{"formula": "NiAs-type MgTe", "sg": "P6_3/mmc, hexagonal", "case": "temperature: 300", "xc": "r2SCAN meta-GGA", "lattice thermal conductivity along c at 300 K by the Boltzmann equation in r2SCAN [W/(m K)]": 3.30}
{"formula": "rhombohedral Ca2RuC6", "sg": "R-3m, rhombohedral", "xc": "HSE06 hybrid DFT", "calculated least direct gap [eV]": 1.72, "density [g/cm³]": 2.88, "energy above competing phases [meV/atom]": 365}
{"formula": "tetragonal K2MgH4", "sg": "I4/mmm, tetragonal", "xc": "HSE06 hybrid DFT", "net magnetic moment [μB per atom]": 0.00}
{"formula": "triclinic K3BaYZrSb4", "sg": "P1, triclinic", "xc": "HSE06 hybrid DFT", "calculated band gap [eV]": 1.15}
{"formula": "tetragonal Ca2Ge7O16", "sg": "P-4b2, tetragonal", "xc": "HSE06 hybrid DFT", "calculated band gap [eV]": 5.08, "experiment": "optical gap = 5.5 eV (powder, diffuse reflectance)"}
{"formula": "orthorhombic Mn2Ni3Sb2", "sg": "Immm, orthorhombic", "xc": "r2SCAN meta-GGA", "largest atomic moment [μB]": 3.92, "magnetisation [T]": 0.00, "size of the spin polarisation at Fermi level [%]": 0.00, "lead of parallel spins over the best other order [meV per magnetic atom]": -41}
{"formula": "orthorhombic La5GaTi4O17", "sg": "Pnnm, orthorhombic", "xc": "r²SCAN with independent particles and HSE06's gap, at 589 nm", "birefringence at 589 nm, if that lies below the direct gap": 0.037, "refractive index at 589 nm, if that lies below the direct gap": 2.22}
{"formula": "orthorhombic TiVSi4", "sg": "F222, orthorhombic", "xc": "GGA-PBEsol", "volume [Å³ per atom]": 13.1}
{"formula": "DyInI3Br", "sg": "P-1", "xc": "HSE06 hybrid DFT", "remark": "4f levels left out", "calculated band gap [eV]": 3.23}
{"formula": "rhombohedral Co4Ge3Sb6Te3", "sg": "R-3, rhombohedral", "case": "temperature: 300, bands: hse06, carriers: electrons, doping: 19", "xc": "phonons at Γ and the response to a field (r²SCAN)", "static permittivity, as AMSET was given it": 33.5, "polar phonon's effective energy [meV]": 26}
{"formula": "trigonal Ra2SiO4", "sg": "P-3m1, trigonal", "xc": "DD-RSH-CAM with spin-orbit coupling", "calculated excess of the least direct gap over the band gap by DD-RSH-CAM [eV]": 0.00}
{"formula": "Li2MgCrRe2B6P12", "sg": "Cm", "xc": "r2SCAN meta-GGA", "formation energy [eV per atom]": -0.46}